Calculated properties

SiF4 adsorbed on α-cristobalite SiO2(101) with 2.4 OSiMe3 and 2.4 OH per nm² (coverage 0.61 per nm², reacted: split into SiCH3F3 (with CH3 from the surface, unbound) and F (on Si), 1 Si-F bond opened) was studied in RPBE-D3//r2SCAN+rVV10 (remark: not checked against measurements; one of several forms of this termination; other products may be lower), where its reactive adsorption energy relative to the gas-phase molecule (negative = exothermic) equals -0.86 eV.
BuPO3H2 adsorbed on Si(100)-(2×1), with one Cl on each dimer atom (coverage 0.42 per nm², reacted: 1 of its O on 1 Si, Cl came loose from the slab, and in the surface 1 Si-Cl bond opened) was studied in HSE06-D3//r2SCAN+rVV10 (remark: not checked against measurements; other products may be lower), where its reactive adsorption energy relative to the gas-phase molecule (negative = exothermic) equals -0.96 eV.
HI adsorbed on amorphous HfO2 with 6.7 OH per nm² (coverage 0.84 per nm², reacted: split into I (on Hf) and H (on O), 1 I-H bond opened) was studied in ωB97M-V//r2SCAN+rVV10 (remark: not checked against measurements; one small patch, and a learned potential made the glass; other products may be lower), where its reactive adsorption energy relative to the gas-phase molecule (negative = exothermic) equals -1.57 eV.
AlMe3 adsorbed on amorphous Al2O3 with 7.2 F per nm² (coverage 0.90 per nm², reacted: split into AlC2H6 (on F) and CH3 (on Al), 1 Al-C bond opened) was studied in ωB97M-V//r2SCAN+rVV10 (remark: not checked against measurements; one small patch, and a learned potential made the glass; counts from the monomer, though the vapour can be largely dimers; the surface is metastable, as it has a lower form; other products may be lower), where its reactive adsorption energy relative to the gas-phase molecule (negative = exothermic) equals -2.06 eV.